{"formula": "cubic BaPbMnTcO6", "sg": "#216", "xc": "SCAN", "largest site-resolved magnetic moment [μ_B]": 2.23, "saturation magnetisation μ_0M_s [T]": 0.00}
{"formula": "V7CrFe8Sb8", "sg": "F-43m", "xc": "r2SCAN", "largest site-resolved magnetic moment [μ_B]": 3.22, "saturation magnetisation μ_0M_s [T]": 0.03, "absolute spin polarisation at the Fermi level [%]": 93}